First-principles data

r²SCAN run on Zn4SSe3 [Pmm2] finished: CBM effective mass = 0.14 mₑ
AM05 run on Ti4AlC2O [P-6m2], on the lattice of Ti4GaC2O finished: calculated band-gap energy = 0.00 eV
r²SCAN+D3(BJ)-ATM run on tetragonal Cu1 Hf1 Pd1 [I4mm] finished: atomic volume = 15.8 Å^3/atom
DD-RSH-CAM run on orthorhombic C2H10N2O5 [P21212], at 8 GPa finished: calculated direct band gap = 7.631 eV